Computed values

Compound; Symmetry; System; Method; Remark; Result
beta-gallium(III) oxide; -; defect pair of zinc at the gallium position and zinc at the gallium position, in its lowest form at each charge; DFT-HSE06; "the supercell may bias an open shell's anisotropy; not checked against measurements"; "formation energy shift per percent of tensile biaxial (001) strain, q = -1, at E_F = E_V -116 meV/%; linear coefficient of E_f(ε) for uniaxial stress in the [100] direction, ε > 0 in tension, charge state -1, ε_F at the VBM -54 meV/%"
monoclinic HfO2; P21/c; In on Hf's site next to interstitial Li, in its lowest form at each charge; DD-r²SCAN; "the supercell may bias an open shell's anisotropy; not checked against measurements"; "formation energy shift per percent of tensile biaxial (001) strain, q = +1, at E_F = E_V -95 meV/%; linear coefficient of E_f(ε) for uniaxial stress in the [100] direction, ε > 0 in tension, charge state +1, ε_F at the VBM -54 meV/%"
low quartz (silica); -; defect pair of interstitial fluorine and germanium at the silicon position, in its lowest form at each charge; DFT-HSE06; "the supercell may bias an open shell's anisotropy; not checked against measurements"; "slope of the defect formation energy versus biaxial strain in the (001) plane (tensile positive) for charge state 0 -29 meV/%; minimum ∂E_form/∂ε over orientations, uniaxial tension along [100] with lateral relaxation, charge state 0 -18 meV/%; maximum ∂E_form/∂ε over orientations, uniaxial tension along [100] with lateral relaxation, charge state 0 -12 meV/%"
rutile GeO2; P42/mnm; Ga on Ge's site next to Si on Ge's site, in its lowest form at each charge; HSEsol; "the supercell may bias an open shell's anisotropy; not checked against measurements"; "slope of the defect formation energy versus biaxial strain in the (001) plane (tensile positive) for charge state 0 10 meV/%; strain derivative of the defect formation energy under uniaxial tension along [100], charge state 0 3 meV/%"
CaF2; Fm-3m; La on Ca's site next to a vacancy of Ca, in its lowest form at each charge; HSEsol; "the supercell may bias an open shell's anisotropy; not checked against measurements"; "lowest (most negative or least positive) strain derivative of the formation energy among defect orientations, (001) biaxial tension, q = 0 -159 meV/%; (dE_f/dε_∥)_max over orientations, (001) biaxial strain, tension positive, q = 0 -106 meV/%; minimum ∂E_form/∂ε over orientations, uniaxial tension along [110] with lateral relaxation, charge state 0 -54 meV/%; maximum ∂E_form/∂ε over orientations, uniaxial tension along [110] with lateral relaxation, charge state 0 -29 meV/%"
rhombohedral LAO; R-3c; defect pair of calcium at the lanthanum position and calcium at the lanthanum position, in its lowest form at each charge; HSEsol; "rough, as the host's stress is far from linear; the supercell may bias an open shell's anisotropy; not checked against measurements"; "formation energy shift per percent of tensile biaxial (001) strain, q = +1, at E_F = E_V 34 meV/%; dE_f/dε for uniaxial stress ∥ [100] (ε > 0 in tension, q = +1, E_F = E_VBM, min. over orientations) -47 meV/%; max ∂E_form/∂ε for [100] uniaxial stress, tension positive, maximum taken over orientations, charge state q = +1, ε_F = VBM 67 meV/%"